DFT results

CH3I adsorbed on Al-terminated Ni2Al3(10-11) / RPBE//rev-vdW-DF2 (remark: the same calculation in rev-vdW-DF2 missed its lab check on binding energies) / harmonic Gibbs free energy of adsorption at 10 Pa and 200 °C: 0.86 eV / harmonic Gibbs free energy of adsorption at 10 Pa and 300 °C: 1.07 eV / harmonic Gibbs free energy of adsorption at 10 Pa and 400 °C: 1.27 eV
Al(C₂H₅)₂I on Al/Cu-terminated θ-CuAl₂(101) / rev-vdW-DF2 (remark: this method missed its lab check on binding energies; a bond is so stretched that an adsorbate may be little more than its pieces) / harmonic Gibbs free energy of adsorption at 10 Pa and 200 °C: -0.39 eV / harmonic Gibbs free energy of adsorption at 10 Pa and 300 °C: -0.13 eV / harmonic Gibbs free energy of adsorption at 10 Pa and 400 °C: 0.12 eV